DFT results

## orthorhombic BaThO₃ (Pnma, no. 62), element: O, temperature: 1200, vacancies: 2
PET-MAD, by classical dynamics results
remark: an upper limit
log₁₀ Dtr of O (or upper bound) at 1200 K for a vacancy fraction of 2% on its sublattice (universal-potential MD): -6.69 cm²/s
log₁₀ σ_O (ionic, 1200 K, 2% of O sites vacant, universal-potential MD, value or upper limit): -1.41 S/cm